DFT results

Within r²SCAN, Co₂Ca₃O₇ (Cmc2₁, no. 36) is found to have a net magnetization of 0.0 μB/atom. TmPr₃ (Pm-3m, no. 221) was studied in r²SCAN (remark: 4f moments left out), where its net magnetization equals 0.0 μB/atom. cesium trivanadate (P2₁/m, no. 11) was studied in r2SCAN+U, where its net magnetization equals 0.0 μB/atom. Within r²SCAN, Cs₆Si₄₃H₆ (R32, no. 155) is found to have a net magnetization of 0.0 μB/atom. Within r²SCAN, Al₃GaCaON₄ (R3m, no. 160) is found to have a net magnetization of 0.0 μB/atom. perovskite potassium magnesium hydride was studied in r2SCAN+rVV10, where its net magnetization equals 0.0 μB/atom. CuCoTiHf (F-43m, no. 216) was studied in r²SCAN, where its net magnetization equals 0.0 μB/atom. W₄Mg₃Cs₂O₁₆ (I-42d, no. 122) was studied in r2SCAN+U, where its net magnetization equals 0.0 μB/atom. InSbTe (Pnma) was studied in rev-vdW-DF2, where its net magnetization equals 0.0 μB/atom. Ru₃Zr₂SiTe (R3m, no. 160) was studied in revTPSS, where its net magnetization equals 0.0 μB/atom. Al₁₀ZnO₁₆ (R3m, no. 160) was studied in r²SCAN, where its net magnetization equals 0.0 μB/atom. Lu2SnC (R-3m) was studied in r²SCAN, where its net magnetization equals 0.0 μB/atom.